Simulation summary

r²SCAN gives a P atom occupying a Ge lattice site (PGe) (site 3 of 6) in Ge5Sn in P-4m2, #115 (1/20 substitution) an average DOS within approximately ±0.4 eV of the Fermi level of 0.151 states/eV per atom.
HSE gives a neutral B monovacancy (VB) (site 2 of 2) in B8MgTa3 in P6/mmm, #191 (pure-element reservoirs, 48-atom supercell) (remark: doubtful: it includes the strain energy of another functional's geometry) an E_form of 0.00 eV.
r²SCAN gives a Co atom occupying a Pt lattice site (CoPt) in Ni3Pt2 in R-3m, #166 (1/14 substitution) a substitution energy of 0.01 eV.
PET-MAD-S 1.6 (machine-learned potential) predicts that the (110) surface of BaCa2Au2 in Cmc21 (8.3 Å film) has an E_surf of 0.67 J m-2.
HSE predicts that neutral interstitial Cu (Cu_i) in BaF6KV in P3m1, #156 (pure-element reservoirs, 27-atom supercell) (remark: doubtful: it includes the strain energy of another functional's geometry) has an E_form of 3.54 eV.
GGA-PBEsol gives AlGa2Li3S6 in Cm, #8 (remark: doubtful) an electron effective mass m* of 0.38 m_e.
HISS predicts that the (11-20) surface of BeZn3Se4 in R3m (3.9 Å film) has an ionization potential of 6.93 eV.
PET-OMat-S (machine-learned potential) gives a neutral Al vacancy (site 3 of 4) in Al4PAs3 in Pm (32-atom cell, from the pure elements) an E_form of 4.34 eV.
evGW@r2SCAN gives layered lithium niobite a theoretical energy gap between occupied and unoccupied states of 2.728 eV.
optB88-vdW gives BiSe6Sn5 in C2/m, #12 an average DOS within approximately ±0.4 eV of the Fermi level of 0.322 states/eV per atom.
DD-r2SCANH gives MgSe2TeZn2 in P3m1, #156 a theoretical max. energy gap near EF of 1.817 eV and a theoretical energy gap between occupied and unoccupied states of 1.817 eV.
optPBE-vdW gives a Hg atom occupying an In lattice site (HgIn) in AlInScY in P4mm, #99 (1/8 substitution) (remark: doubtful: it includes the strain energy of another functional's geometry) a substitution energy of -0.01 eV.
DFT-LDA predicts that Al2Ga2InN6Y in C2, #5 has a formation energy of -1.10 eV per atom.
HSE gives Cd3Mg3STe5 in P3m1, #156 a theoretical max. energy gap near EF of 1.445 eV and a theoretical energy gap between occupied and unoccupied states of 1.445 eV.
WC predicts that a Pt atom occupying an Au lattice site (PtAu) (site 1 of 3) in Al3Au4La2Si in P-4m2, #115 (1/16 substitution) (remark: doubtful: it includes the strain energy of another functional's geometry) has a substitution energy of -0.64 eV.
r²SCAN predicts that MoRu3 in P63/mmc, #194 has a cell volume per atom of 14.0 Å3/atom.
GGA-PBEsol predicts that a neutral Co monovacancy (VCo) in Co2N2Sr in I4/mcm, #140 (30-atom supercell) has a theoretical energy gap between occupied and unoccupied states of 0.000 eV.
HSE predicts that the (110) surface plane of Au5Cu3 in P4/mmm, #123 (8.0 Å thick) has a work function of 4.79 eV.
TM predicts that a Sn atom occupying a Pb lattice site (SnPb) in F6MgPb in R-3, #148 (1/4 substitution) (remark: doubtful: it includes the strain energy of another functional's geometry) has a substitution energy of -3.12 eV.
r²SCAN gives the (010) surface plane of FeSbSe in P21/c, #14 (12.1 Å thick) an electron affinity of 4.59 eV.
GGA-PBEsol predicts that CFLaN2 in P21/m, #11 has a formation energy of -1.75 eV per atom.
HSE predicts that the (110) surface plane of Mo4NiTa5 in P4/mmm, #123 (9.0 Å thick) (remark: doubtful: it includes the strain energy of another functional's geometry) has an E_surf of 2.81 J m-2.
AM05 gives Au4InSn2 in Pbam, #55 (remark: doubtful) an average DOS within approximately ±0.4 eV of the Fermi level of 0.311 states/eV per atom.
GGA-PBEsol gives C3HfTaV in I4mm, #107 a lowest optical phonon frequency at Γ (imaginary shown as negative) of 141.1 1/cm.
GGA-PBEsol gives a P atom occupying a C lattice site (PC) (site 2 of 4) in C7Hf5Ti2 in P-1, #2 (1/14 substitution) a substitution energy of 0.77 eV.
GGA-PBEsol gives EuSeS in Cm a cell volume per atom of 24.2 Å3/atom.
WC gives Fe3Ni20B6 in Fm-3m an average DOS within approximately ±0.4 eV of the Fermi level of 0.769 states/eV per atom, a spin polarisation near the Fermi level of -24.98 % and a maximum local spin moment of 3.038 μ_B.
GGA-PBEsol predicts that Cr5Mn in C2/m, #12 (remark: without LO-TO splitting) has a highest optical phonon frequency at Γ of 347 1/cm.
GGA-PBEsol gives a neutral H interstitial in Cs2BaSn2Te4 in C2/m (27-atom cell, from the pure elements) an E_form of 1.00 eV.
HSE gives MnS3Sn in P21/m, #11 a maximum local spin moment of 4.353 μ_B.
PBEsol+DMFT gives BaO8RuV2 in P-3m1, #164 a theoretical band gap of 0.28 eV.
GGA-PBEsol predicts that Cr3V in Cmcm, #63 (remark: without LO-TO splitting) has a highest optical phonon frequency at Γ of 344 1/cm.